{"formula": "first intermediate in the aqueous cleavage of the Ge-Ge bond of Ge(GeH3)(OH)2-GeH3 (a cluster model of germanium) by water (helped by ethylenediamine)", "case": "3 further explicit waters, etchant at 1 mol/L, associative path; at this point: adduct", "xc": "B3LYP-D4/C-PCM", "length of the Ge–Ge bond to the leaving group [Å]": 2.444}
{"formula": "intermediate in the aqueous cleavage of the Ge-Ge bond of Ge(GeH3)(OH)2-GeH3 (a cluster model of germanium) by HF2⁻ with NH4⁺", "case": "3 further explicit waters, etchant at 1 mol/L, its parts already together, direct path with no adduct; at this point: with the bond broken and a new group on the center", "xc": "B3LYP-D4/C-PCM", "length of the Ge–Ge bond to the leaving group [Å]": 4.234, "length of the new Ge-F bond [Å]": 1.790, "∠(new bond, bond to LG) [deg]": 158}
{"formula": "the transition state in the aqueous cleavage of the Ge-Ge bond of GeH2(GeH3)-GeH3 (a cluster model of germanium) by H2F3⁻", "case": "3 further explicit waters, etchant at 1 mol/L, direct path with no adduct; at this point: Ge-F forms, Ge-Ge breaks and 3 H transfers", "xc": "B3LYP-D4/C-PCM", "length of the Ge–Ge bond to the leaving group [Å]": 3.528, "magnitude of the imaginary wavenumber [1/cm]": 830, "Ge-F distance (forming bond) [Å]": 1.847, "angle between the forming bond and the leaving-group bond [deg]": 171}
{"formula": "intermediate in the aqueous cleavage of the Ge-Ge bond of Ge(GeH3)(OH)2-GeH3 (a cluster model of germanium) by NH3", "case": "3 further explicit waters, etchant at 1 mol/L, direct path with no adduct; at this point: with the bond broken and a new group on the center", "xc": "B3LYP-D4/C-PCM", "length of the Ge–Ge bond to the leaving group [Å]": 4.373, "length of the new Ge-N bond [Å]": 1.976, "∠(new bond, bond to LG) [deg]": 60}
{"formula": "intermediate in the aqueous oxidation of the Ge-Ge bond of Ge(GeH3)(OH)2-GeH3 (a cluster model of germanium) by ClO⁻", "case": "3 further explicit waters, etchant at 1 mol/L, multistep oxidation; at this point: adduct", "xc": "B3LYP-D4/C-PCM", "length of the Ge–Ge bond to the leaving group [Å]": 2.459}
{"formula": "second intermediate in the aqueous cleavage of the Ge-Ge bond of Ge(SiH3)2(OH)-GeH3 (a cluster model of SiGe) by OH⁻", "case": "3 further explicit waters, etchant at 1 mol/L, associative path; at this point: with the bond broken and a new group on the center", "xc": "B3LYP-D4/C-PCM", "length of the Ge–Ge bond to the leaving group [Å]": 4.196}
{"formula": "first intermediate in the aqueous cleavage of the Ge-Ge bond of GeH2F-GeH3 (a cluster model of germanium) by water", "case": "3 further explicit waters, in pure water, associative path; at this point: adduct", "xc": "B3LYP-D4/C-PCM", "length of the Ge–Ge bond to the leaving group [Å]": 2.436, "length of the new Ge-O bond [Å]": 2.082, "∠(new bond, bond to LG) [deg]": 89}
{"formula": "third transition state in the aqueous cleavage of the Ge-Ge bond of Ge(GeH3)(OH)2-GeH3 (a cluster model of germanium) by water (helped by NH3)", "case": "3 further explicit waters, etchant at 1 mol/L, associative path; at this point: H transfer", "xc": "B3LYP-D4/C-PCM", "length of the Ge–Ge bond to the leaving group [Å]": 4.152, "magnitude of the imaginary wavenumber [1/cm]": 1406}
{"formula": "first transition state in the aqueous cleavage of the Ge-Ge bond of Ge(GeH3)(OH)2-GeH3 (a cluster model of germanium) by F⁻ with NH4⁺", "case": "3 further explicit waters, etchant at 1 mol/L, its parts already together, associative path; at this point: Ge-F forms", "xc": "B3LYP-D4/C-PCM", "length of the Ge–Ge bond to the leaving group [Å]": 2.443, "magnitude of the imaginary wavenumber [1/cm]": 58, "Ge-F distance (forming bond) [Å]": 2.574, "angle between the forming bond and the leaving-group bond [deg]": 84}
{"formula": "third transition state in the aqueous cleavage of the Ge-Ge bond of Ge(OH)3-GeH3 (a cluster model of germanium) by F⁻", "case": "3 further explicit waters, etchant at 1 mol/L, associative path; at this point: H transfer", "xc": "B3LYP-D4/C-PCM", "length of the Ge–Ge bond to the leaving group [Å]": 4.095, "magnitude of the imaginary wavenumber [1/cm]": 1333}
{"formula": "the second transition state in the aqueous cleavage of the Ge-Ge bond of GeH(SiH3)2-GeH3 (a cluster model of SiGe) by OH⁻", "case": "3 further explicit waters, etchant at 1 mol/L, direct path with no adduct; at this point: H transfer", "xc": "B3LYP-D4/C-PCM", "length of the Ge–Ge bond to the leaving group [Å]": 4.172, "magnitude of the imaginary wavenumber [1/cm]": 1311}
{"formula": "first transition state in the aqueous cleavage of the Ge-Ge bond of Ge(SiH3)2(OH)-GeH3 (a cluster model of SiGe) by HF2⁻", "case": "3 further explicit waters, etchant at 1 mol/L, direct path with no adduct; at this point: Ge-F forms and Ge-Ge breaks", "xc": "B3LYP-D4/C-PCM", "length of the Ge–Ge bond to the leaving group [Å]": 3.470, "magnitude of the imaginary wavenumber [1/cm]": 93, "Ge-F distance (forming bond) [Å]": 1.859, "angle between the forming bond and the leaving-group bond [deg]": 164}
{"formula": "the intermediate in the aqueous oxidation of the Ge-Ge bond of GeH(GeH3)F-GeH3 (a cluster model of germanium) by HO2⁻", "case": "3 further explicit waters, etchant at 1 mol/L, multistep oxidation; at this point: adduct", "xc": "B3LYP-D4/C-PCM", "length of the Ge–Ge bond to the leaving group [Å]": 2.436, "length of the new Ge-O bond [Å]": 2.023, "∠(new bond, bond to LG) [deg]": 97}
{"formula": "second intermediate in the aqueous cleavage of the Ge-Ge bond of GeH2F-GeH3 (a cluster model of germanium) by HF2⁻", "case": "3 further explicit waters, etchant at 1 mol/L, associative path; at this point: with the bond broken and a new group on the center", "xc": "B3LYP-D4/C-PCM", "length of the Ge–Ge bond to the leaving group [Å]": 4.585}
{"formula": "the first transition state in the aqueous cleavage of the Ge-Ge bond of GeH2(OH)-GeH3 (a cluster model of germanium) by HF2⁻", "case": "3 further explicit waters, etchant at 1 mol/L, direct path with no adduct; at this point: Ge-F forms and Ge-Ge breaks", "xc": "B3LYP-D4/C-PCM", "remark": "the vibrations don't confirm a saddle", "length of the Ge–Ge bond to the leaving group [Å]": 3.441, "magnitude of the imaginary wavenumber [1/cm]": 28, "Ge-F distance (forming bond) [Å]": 1.839, "angle between the forming bond and the leaving-group bond [deg]": 173}
{"formula": "transition state in the aqueous cleavage of the Ge-Ge bond of Ge(GeH3)(SiH3)(OH)-GeH3 (a cluster model of SiGe) by water", "case": "3 further explicit waters, in pure water, direct path with no adduct; at this point: Ge-O forms, Ge-Ge breaks and H transfer", "xc": "B3LYP-D4/C-PCM", "length of the Ge–Ge bond to the leaving group [Å]": 3.410, "magnitude of the imaginary wavenumber [1/cm]": 53, "Ge-O distance (forming bond) [Å]": 1.950, "angle between the forming bond and the leaving-group bond [deg]": 71}
{"formula": "intermediate in the aqueous oxidation of the Ge-Ge bond of Ge(GeH3)F2-GeH3 (a cluster model of germanium) by peracetic acid", "case": "3 further explicit waters, etchant at 1 mol/L, multistep oxidation; at this point: adduct", "xc": "B3LYP-D4/C-PCM", "length of the Ge–Ge bond to the leaving group [Å]": 2.450, "length of the new Ge-O bond [Å]": 2.141, "∠(new bond, bond to LG) [deg]": 86}
{"formula": "aqueous GeH(GeH3)F-GeH3", "case": "before any attack on the bond shown by the dash", "xc": "B3LYP-D4/C-PCM", "length of the Ge–Ge bond to the leaving group [Å]": 2.442}
{"formula": "the second transition state in the aqueous cleavage of the Ge-Ge bond of GeH3-GeH3 (a cluster model of germanium) by water", "case": "3 further explicit waters, in pure water, direct path with no adduct; at this point: H transfer", "xc": "B3LYP-D4/C-PCM", "length of the Ge–Ge bond to the leaving group [Å]": 4.242, "magnitude of the imaginary wavenumber [1/cm]": 217}
{"formula": "intermediate in the aqueous cleavage of the Ge-Ge bond of GeH2(GeH3)-GeH3 (a cluster model of germanium) by H3PO4", "case": "3 further explicit waters, etchant at 1 mol/L, direct path with no adduct; at this point: with the bond broken and a new group on the center", "xc": "B3LYP-D4/C-PCM", "length of the Ge–Ge bond to the leaving group [Å]": 7.054, "length of the new Ge-O bond [Å]": 1.881, "∠(new bond, bond to LG) [deg]": 43}
{"formula": "intermediate in the aqueous cleavage of the Ge-Ge bond of GeH2(GeH3)-GeH3 (a cluster model of germanium) by HO2⁻ (keeping its O-O bond)", "case": "3 further explicit waters, etchant at 1 mol/L, direct path with no adduct; at this point: with the bond broken and a new group on the center", "xc": "B3LYP-D4/C-PCM", "length of the Ge–Ge bond to the leaving group [Å]": 4.767, "length of the new Ge-O bond [Å]": 1.871, "∠(new bond, bond to LG) [deg]": 50}
{"formula": "second transition state in the aqueous cleavage of the Ge-Ge bond of GeH(OH)2-GeH3 (a cluster model of germanium) by HF", "case": "3 further explicit waters, etchant at 1 mol/L, associative path; at this point: Ge-Ge breaks", "xc": "B3LYP-D4/C-PCM", "length of the Ge–Ge bond to the leaving group [Å]": 3.572, "magnitude of the imaginary wavenumber [1/cm]": 48}
{"formula": "second transition state in the aqueous cleavage of the Ge-Ge bond of GeH2(GeH3)-GeH3 (a cluster model of germanium) by OH⁻ with N(CH3)4⁺", "case": "3 further explicit waters, etchant at 1 mol/L, its parts already together, direct path with no adduct; at this point: H transfer", "xc": "B3LYP-D4/C-PCM", "length of the Ge–Ge bond to the leaving group [Å]": 4.204, "magnitude of the imaginary wavenumber [1/cm]": 1334}